Calculated properties

## trigonal AlMo2O8Tl (P-3m1), neutral interstitial thallium (Tl_i), 36-atom cell
r2SCAN results
M_tot per cell: 1 Bohr magnetons
maximum local spin moment: 0.112 Bohr magnetons

## orthorhombic CoLa2O4, nitrogen dopant on an oxygen site (NO) (6-fold site), 1 in 16
r2SCAN results
substitution energy: 3.02 eV

## TiIr2 (Cmmm), (010) surface, 5.9 Å film
r2SCAN results
D(E) averaged from about 0.2 eV below to about 0.2 eV above EF: 0.983 states/eV per atom

## tetragonal GaLa2Ni4Si3 (P-4m2)
r2SCAN+rVV10 results
D(E) averaged from about 0.4 eV below to about 0.4 eV above EF: 0.662 states/eV per atom

## A15 W3Si (Pm-3n)
r2SCAN results
D(E) averaged from about 0.4 eV below to about 0.4 eV above EF: 0.415 states/eV per atom

## In4Al2As5Sb (P3m1)
PBEsol results
calculated electronic gap between occupied and empty levels: 0.000 eV

## Ca2Pd6Sn (P-3), neutral Ca-on-Pd antisite, 27-atom cell
HSE06 results
D(E) averaged from about 0.4 eV below to about 0.4 eV above EF: 0.309 states/eV per atom

## tetragonal Al4Au3MgSr2 (P-4m2), neutral gold antisite on the aluminum site (AuAl) (site 2 of 3), 30-atom cell
LDA results
D(E) averaged from about 0.4 eV below to about 0.4 eV above EF: 0.508 states/eV per atom

## tetragonal ordered Hg0.5Zn0.5Se (P-4m2)
HSE06 results
calculated widest DOS gap near the Fermi level EF: 0.870 eV
calculated electronic gap between occupied and empty levels: 0.870 eV

## rhombohedral Hf3S2SeTe3 (R3), atomically thin sheet, 1 layer
mBEEF results
ionization energy: 5.09 eV

## trigonal Hf3N4Sc2 (P-3m1)
r2SCAN+SOC results
D(E) averaged from about 0.4 eV below to about 0.4 eV above EF: 0.292 states/eV per atom

## orthorhombic AgLaSSe2Sr (Cmcm), arsenic dopant on a selenium site (AsSe), 1 in 12
B3PW91 results
calculated electronic gap between occupied and empty levels: 0.000 eV

## monoclinic As2K (C2/m), (110) slab, 13.7 Å film
r2SCAN results
surface energy γ: 0.47 J/m^2

## orthorhombic Co3MoRu4 (Cmm2), neutral molybdenum antisite on the cobalt site (MoCo) (site 2 of 2), 32-atom cell
PBEsol results
D(E) averaged from about 0.4 eV below to about 0.4 eV above EF: 1.063 states/eV per atom
spin polarisation in the vicinity of the Fermi level: 0.10 %
maximum local spin moment: 0.620 Bohr magnetons

## Ta5GaSi2 (Fmmm), Zn substituting for Ga, 1 in 4
r2SCAN+SOC results
D(E) averaged from about 0.4 eV below to about 0.4 eV above EF: 0.256 states/eV per atom

## monoclinic S5Se3Sn3W (Cm), neutral tungsten antisite on the selenium site (WSe) (site 2 of 3), 24-atom cell
PBEsol results
D(E) averaged from about 0.4 eV below to about 0.4 eV above EF: 0.492 states/eV per atom